First-principles data

AsNiRh (P4/nmm), (001) face, slab thickness = 12.2 Å by r2SCAN -> electronic DOS in a window of about ±0.2 eV centered on the Fermi energy 0.316 states/eV per atom
w-BN (P6₃mc), neutral missing B atom (VB), in the nitrogen-rich limit, using a cell of 48 atoms by revTPSS (remark: doubtful: it includes the strain energy of another functional's geometry) -> formation energy E_f 5.65 eV
HfTaNbC3 (I4mm) by r²SCAN+D3(BJ)-ATM -> formation energy from the elements -0.88 eV atom⁻¹
AlAs₃Ga₃Sb (Pmm2) by rSCAN (remark: doubtful) -> electron band mass 0.15 m₀
3R-NbS₂, 2D form, 3L by optB88-vdW -> cleaving energy 0.55 J/m2
cuprite-type Ag₂O by HSEsol -> calculated energy gap 1.19 eV; vs measured: band gap 1.4 eV (direct, approximate)
BiSb₃Te₆ (Cm), 2D form, 1-layer by r²SCAN+rVV10 -> VBM depth below vacuum 5.19 eV
Co₂NiSi₆ (C2/m), substitutional Ge impurity at the Si site (GeSi) (next to 4 Co), 1/24 substitution by PBEsol -> lattice parameter a 5.341 Å, unit-cell parameter b 5.335 Å, cell length c 8.433 Å, average nearest-neighbor distance at the 4-coordinate dopant site 2.351 Å, relative change in volume per atom 0.619 %
Al₂NbNi (I4̄m2) by PBE (remark: doubtful: it includes the strain energy of another functional's geometry) -> formation energy from the elements -0.27 eV atom⁻¹
rutile (O₂Ti), (100) face, slab thickness = 4.6 Å by optB86b-vdW -> calculated energy gap 3.28 eV; vs measured: bulk O2Ti (rutile, P42/mnm): band gap 2.9 eV (indirect)
Janus SSeSn, 2D form, 2L by revTPSS -> electron band mass 0.33 m₀
ClF₃Rb₄ (Pm3̄m) by PBE+D3 -> electron band mass 0.48 m₀
Si₂V, (0001)-oriented film, ≈10 Å thick, V → Mo substitution at the outermost V sites by PBEsol (remark: doubtful) -> electronic DOS in a window of about ±0.2 eV centered on the Fermi energy 0.579 states/eV per atom
HfTiCSi (Pmn21) by SevenNet-0 (machine-learned potential) (remark: doubtful: it relaxed to a cell whose proportions differ from the given one's by over 8%) -> volume per atom 14.9 Å³ per atom
S₄SnTi (P3̄m1), neutral missing S atom (VS) (next to 3 Ti), 24 atoms/cell by optB86b-vdW (remark: doubtful: the moment doesn't fit the electron count, so bands are partly filled on this k-mesh) -> M_tot per cell 1.879 μB, maximum local spin moment 0.473 μB
In2Ga3As3Sb2 (R3m), S substituting for As (site 1 of 3), 16.7% S by LDA -> lattice parameter a 4.238 Å, cell length c 51.36 Å, average nearest-neighbor distance at the 4-coordinate dopant site 2.505 Å, relative change in volume per atom 0.238 %
α-cristobalite SiO2 (P41212), (001) surface, 10.7 Å film by r²SCAN+D4 (remark: doubtful: it includes the strain energy of another functional's geometry) -> E_surf 2.21 J/m2; vs measured: SiO2 (phase not stated): mean surface energy 0.287 J/m² (surface free energy in vacuo)
FeB-type LaSi by vdW-DF-cx -> electronic DOS in a window of about ±0.2 eV centered on the Fermi energy 0.891 states/eV per atom
AlAsCuI (R3m) by PBE+D4 -> calculated energy gap 0.00 eV
Fe₃Mn₂ (Fmmm), (001) face, slab thickness = 9.9 Å by PBEsol -> WF 5.04 eV
Ge₃Si₅W₄ (Cm), neutral H in an interstitial position (Hᵢ), 36-atom supercell, referenced to the pure elements by r2SCAN (remark: doubtful: it includes the strain energy of another functional's geometry) -> formation energy E_f 1.45 eV
AlAsIn₂Sb₂ (P3m1) by PET-OMAD-S (machine-learned potential) -> formation energy from the elements -0.12 eV atom⁻¹
GeMoSi (I4mm), (110) face, slab thickness = 4.6 Å by PBE -> electronic DOS in a window of about ±0.2 eV centered on the Fermi energy 0.768 states/eV per atom
alpha-Cl₃Ti (R3̄), 2D form, 1-layer by PBE+D3(BJ) -> electronic DOS in a window of about ±0.2 eV centered on the Fermi energy 0.681 states/eV per atom, spin polarization near the Fermi level 99.99 %, maximum local spin moment 0.740 μB